At the DFT (PBE) level, titanium orthosilicate (C2, no. 5) (remark: doubtful) shows an electron effective mass of 6.62 m0.
At the DFT (PBEsol) level, a freestanding sheet of Sb$_{2}$Ge$_{3}$O$_{9}$ shows an electron effective mass of 5.50 m0.